DFT results

ScZnGa5 (P4/mmm), neutral B interstitial, 28-atom cell by LDA → density of states within about 0.4 eV of the Fermi energy 0.362 states/eV per atom
orthorhombic Cu₂O₅Sr₃ (Immm, no. 71) by GGA-PBEsol → minimum optical phonon frequency ω_min at the Γ point (imaginary modes negative) 85.02 cm-1
tetragonal CoO₄Pt (I4₁md, no. 109), substitutional iron impurity at the cobalt site (Fe_Co), substituted fraction x = 1/4 by GGA-PBEsol → density of states within about 0.4 eV of the Fermi energy 0.608 states/eV per atom, near-E_F spin polarization -3.88 %, net magnetic moment of the simulation cell (spin only) 5.444 Bohr magnetons, maximum local spin moment 1.437 Bohr magnetons
B2 IrSc (Pm-3m, no. 221), (110) face, thickness t = 6.8 Å by HSE → theoretical E_g 0.0 eV
orthorhombic Cd₃S₂Te (Imm2, no. 44), (010) face, thickness t = 12.8 Å by HSE → theoretical E_g 1.7 eV
tetragonal AlPd₅Zn₂ (I4/mmm, no. 139), (100) face, thickness t = 10.0 Å by HSE → theoretical E_g 0.0 eV
orthorhombic Pb₂SeSrTe₂ (Immm, no. 71) by PET-MAD-S 1.6 (machine-learned potential) → formation energy from the elements -1.1 eV/atom
orthorhombic Rh₂Sn (Pnma, no. 62), (110) face, thickness t = 6.7 Å by HSE12 → theoretical E_g 0.0 eV
Cu3Au-type InPt₃ by GGA-PBEsol → density of states within about 0.2 eV of the Fermi energy 0.755 states/eV per atom, ⟨v_F⟩ 3.940 10⁵ m/s
tetragonal NbO₄Ti (I4₁md, no. 109), (110) face, thickness t = 7.1 Å by HSE (remark: doubtful: it includes the strain energy of another functional's geometry) → surface energy σ 0.6 J/m²
trigonal Pt₂RhRu₅ (P3m1, no. 156) by GGA-PBEsol → K_0 319 GPa
trigonal sodium bismuthide (P-3c1, no. 165), (10-10) face, thickness t = 13.5 Å by r²SCAN → ionization potential 3.5 eV
tetragonal Mo₅Ta₄Ti (P4/mmm, no. 123) by GGA-PBEsol → density of states within about 0.4 eV of the Fermi energy 0.920 states/eV per atom
triclinic copper(II) hexafluorosilicate (P-1, no. 2), neutral native fluorine interstitial (Fᵢ), relative to the pure elements, supercell of 32 atoms by SevenNet-l3i5 (machine-learned potential) → defect formation energy 1.1 eV
orthorhombic LaMn₂NSi (Cmcm, no. 63), (100) face, thickness t = 3.8 Å by r²SCAN (remark: not the ground state) → density of states within about 0.2 eV of the Fermi energy 0.666 states/eV per atom, maximum local spin moment 2.904 Bohr magnetons
Pt5NiCu6 (Immm), (001) surface, 11.4 Å film by rMS-RPBEl → magnetic moment 0.1 μB/atom
hexagonal CoPd (P-6m2, no. 187), (11-20) face, thickness t = 6.6 Å by r²SCAN → work function 4.4 eV
monoclinic AsCsZn (C2/m, no. 12), (010) face, thickness t = 8.3 Å by HSE → theoretical E_g^dir 1.462 eV
tetragonal B₂GeMg₂Rh₅ (P4/mbm, no. 127), substitutional gallium impurity at the germanium site (Ga_Ge), substituted fraction x = 1/4 by HISS → density of states within about 0.4 eV of the Fermi energy 0.142 states/eV per atom
Fe4Co5 (I4/mmm), (100) surface, 8.4 Å film by EAM (force field) → surface energy σ 2.0 J/m²
orthorhombic strontium zirconium selenide (Pnma, no. 62), (010) face, thickness t = 5.9 Å by HISS → ionization potential 6.8 eV
Ta2W3S9Se (R3m), neutral W vacancy (site 2 of 3), 45-atom cell by rVV10 → density of states within about 0.4 eV of the Fermi energy 0.319 states/eV per atom
trigonal Ag₃Au₃In₂ (P3m1, no. 156), neutral indium vacancy (V_In) (next to 3 Ag and 6 In), periodic cell with 32 atoms by r²SCAN → average displacement of first-nearest-neighbor atoms away from the defect site -0.026 Å, largest host-atom relaxation distance 0.548 Å
trigonal IrKS₂ (P-3m1, no. 164) by PET-MAD-S 1.6 (machine-learned potential) → VRH shear modulus G 34.45 GPa, isotropic Young's modulus in the Voigt–Reuss–Hill (VRH) scheme 88.58 GPa, elastic stiffness c11 135.1 GPa, elastic stiffness c12 48.29 GPa, elastic stiffness c13 39.94 GPa, elastic stiffness c33 101.0 GPa